Calculated properties

PW91 gives rhombohedral ordered In<sub>0.5</sub>Al<sub>1.5</sub>O<sub>3</sub> in R3, rhombohedral a calculated smallest direct gap of 3.838 eV. PBE+U gives tetragonal Ni<sub>2</sub>SrBa<sub>2</sub>O<sub>6</sub> in I4/mmm, tetragonal a lattice constant a of 3.950 Å and a lattice constant c of 21.08 Å. DFT-PBE predicts that tetragonal ordered PbHf<sub>0.5</sub>Ti<sub>0.5</sub>O<sub>3</sub> in P4mm, tetragonal has a formation energy of -2.46 eV per atom. DFT-r2SCAN gives hexagonal PtBaSb in P-6m2, hexagonal a volume of 29.8 Å³ per atom. DFT-PBE predicts that tetragonal SnZrBa<sub>2</sub>O<sub>6</sub> in P4/mmm, tetragonal (remark: doubtful) has a hole mass (harmonic mean over directions) of 1.207 m_e. PET-OMAD-S (machine-learned potential) gives InGaAsSb in Pmm2 a shear modulus (Hill average) of 24.55 GPa and a Young's modulus (Hill average) of 63.27 GPa. Measurements on unstrained BaTiO3 (tetragonal, P4mm) find a smallest direct gap of 3.13 eV (single crystal, 298 K, from k^2 extrapolation, optical absorption edge). AM05 predicts that tetragonal barium titanium oxide (BaTiO<sub>3</sub>) in I4/m, tetragonal (+1% isotropic strain within the (001) plane) has a calculated smallest direct gap of 2.830 eV. r2SCAN+D3(BJ) predicts that trigonal ordered WS<sub>0.75</sub>Se<sub>1.25</sub> in P3m1, trigonal (+2% biaxial strain in (0001), no Poisson relaxation) has a hole mass (harmonic mean over directions) of 0.713 m_e, an energy relative to the unstrained cell of 12.40 meV/atom and a mean in-plane stress, positive in tension of 5.006 GPa.